Calculated properties

| compound | symmetry | case | functional | remark | ΔE_sub [eV] |
|---|---|---|---|---|---|
| β-zirconium monosilicide | - | Ti_Zr, 1-in-12 replacement | r2SCAN | - | 0.62 |
| chalcopyrite magnesium germanium diarsenide | - | Co_Ge, 1-in-10 replacement | LDA | doubtful: it includes the strain energy of another functional's geometry | 1.79 |
| TiV₅Pd₂ | P-4m2, tetragonal | Sc_Ti, 1-in-4 replacement | r2SCAN-L | doubtful: it includes the strain energy of another functional's geometry | 0.65 |
| AgHg₂AlSe₄ | I-42m, tetragonal | Ga_Hg, 1-in-8 replacement | r2SCAN | - | -0.19 |
| Ru₂NiAgAl₆ | C2, monoclinic | Si_Al (site 4 of 6), 1-in-18 replacement | PBEsol | - | 0.83 |
| ordered Ga₀.₈₇₅Al₀.₁₂₅P₀.₈₇₅As₀.₁₂₅ | Cm, monoclinic | N_P (site 1 of 7), 1-in-14 replacement | MACE-MPA-0+D3(BJ) (machine-learned potential) | - | 0.62 |
| Ta5AlSi2 | Fmmm | In substituting for Al, 1 in 4 | BLYP | doubtful: it includes the strain energy of another functional's geometry | 1.69 |
| Cu₂BiO₄ | C2/c, monoclinic | Sb_Bi, 1-in-4 replacement | MACE-MPA-0 (machine-learned potential) | - | -0.03 |